DFT results

## IGZO (R3m), F_O defect, at the 3a Wyckoff position with 1 Ga + 3 Zn neighbours, average distance 1.98 Å
r2SCAN results
minimum F–Zn interatomic distance in charge state +1: 2.13 Å
magnitude of the F displacement from its lattice site for defect charge +1: 0.11 Å

## B4 zinc(II) oxide, F_i defect
r2SCAN results
minimum F–Zn interatomic distance in charge state 0: 1.95 Å

## sphalerite zinc(II) selenide, F_i defect
HSE06 results
minimum F–Zn interatomic distance in charge state +1: 1.99 Å